First-principles data

At the DFT-r2SCAN level, GaAlN2 (Pmc21) (-2% uniaxial strain along [010]) shows a hole conductivity effective mass (directional harmonic mean) of 0.694 m_0, an E(ε) − E(0) of 4.409 meV/atom and a uniaxial tensile stress (negative in compression) of -6.442 GPa.
According to MACE-MPA-0 (machine-learned potential), Mg2GeZnO4 (P4/mmm, tetragonal) has an elastic constant C44 of 59.28 GPa, an isotropic Poisson ratio (VRH) of 0.336, a longitudinal wave velocity of the polycrystalline aggregate of 6.529 km/s, a polycrystalline shear wave velocity of 3.245 km/s and a Debye temperature from elastic constants of 488.2 K.
According to MACE-MPA-0 (machine-learned potential), Ag4CuNiSn2 (Pm, monoclinic) has a volume of 17.5 Å3/atom.
At the rev-vdW-DF2 level, GaC (P63/mmc) shows a frequency of the lowest Γ-point optical mode (negative values denote imaginary frequencies) of -144.9 1/cm.